Simulation summary

Compound & Space group & Case & Theory & Remark & Result \\
\hline
H$_8$CdCuO$_4$Cl$_4$ & P$\bar{1}$ & neutral missing hydrogen atom (site 3 of 4), relative to the pure elements, supercell of 36 atoms & SOGGA11 & doubtful: it includes the strain energy of another functional's geometry & formation energy E$_f$ 1.94 eV \\
Ba4Sr4Ca5 & I4/m & (100) surface, 22.2 Å film & HSE & - & near-Fermi-level density of states (DOS, window half-width ≈ 0.2 eV) 1.103 states/eV per atom \\
CaAg4P2 & Cmmm & - & r²SCAN & - & near-Fermi-level density of states (DOS, window half-width ≈ 0.4 eV) 0.244 states/eV per atom \\
SrSiS$_3$ & Pm$\bar{3}$m & - & GGA-PBEsol & - & mean atomic volume 19.7 A^3/atom \\
MgZr$_6$N & P$\bar{1}$ & niobium at the zirconium position (14-fold site), substitution level 1/18 & GGA-PBEsol & - & substitutional energy 0.62 eV \\
W$_4$SiSe$_7$ & C2/m & middle dopant pair & HSE & - & theoretical largest energy gap near the Fermi level 0.746 eV; theoretical electronic gap between occupied and empty levels 0.000 eV \\
VSi$_2$ (vanadium disilicide) & I4/mmm & tin at the silicon position, substitution level 1/18 & LDA & - & near-Fermi-level density of states (DOS, window half-width ≈ 0.4 eV) 0.448 states/eV per atom \\
α-As2Te3 & C2/m & Co substituting for As (6-fold site), 1 in 12 & r²SCAN+rVV10 & - & a 14.56 Å; lattice parameter b 3.986 Å; c-axis length 9.951 Å; doped-site bond distance d$_{avg}$, averaged over the 6 nearest neighbours 2.599 Å; ΔV/V (per-atom volumes) -2.184 % \\
Pd$_8$Au$_2$Te & C2/m & - & r²SCAN & - & a 14.28 Å; lattice parameter b 4.118 Å; c-axis length 6.124 Å; crystallographic density D$_x$ 13.02 g/cc; mean NN distance 2.757 Å; angle between the a and c axes of the conventional cell 103.4 ° \\
Zr$_2$TiNbN$_4$ & P4mm & - & r²SCAN & - & a 3.162 Å; c-axis length 8.937 Å \\
Rb2NbO3F & - & (100) film, about 10 Å thick, with Na for the outermost Rb & HSEsol & - & theoretical lowest direct band-gap energy E$_{dir}$ 2.983 eV \\
Ba$_2$Ga$_3$Si & P$\bar{6}$m2 & copper at the silicon position, substitution level 1/4 & r²SCAN+SOC & - & near-Fermi-level density of states (DOS, window half-width ≈ 0.4 eV) 0.535 states/eV per atom \\
SrMg$_2$PtSi & I4mm & (100) face, d$_{slab}$ = 11.0 Å & HSE & doubtful: it includes the strain energy of another functional's geometry & γ$_{surf}$ 1.09 J/m^2 \\
Ti2Cl3Br3 & P-62m & neutral Cl interstitial, 24-atom cell, from the pure elements & HSE06+D3(BJ) & doubtful: it includes the strain energy of another functional's geometry & formation energy E$_f$ 0.79 eV \\
SnHgCu2Te4 & I-42m, no. 121 & Lu_Sn center, 1 out of 4 & r²SCAN & - & theoretical electronic gap between occupied and empty levels 0.000 eV \\
Nb2W2O11 & R-3m & - & r²SCAN+D3(BJ) & doubtful & hole eff. mass (directional harmonic avg.) 2.444 m₀ \\